PBE predicts that AlInN₄Sc₂ [C2/m, #12] (under +6.75% shear between [010] and [100]) has a mean nearest-neighbour (NN) spacing of 2.119 Å, a shortest N nearest-neighbour distance of 2.060 Å and a d_max from N to its first coordination shell of 2.380 Å. rSCAN predicts that In2GaAlO6 [P-6m2] (+1% biaxial strain in the (0001) plane) has a computed bandgap energy of 2.1 eV.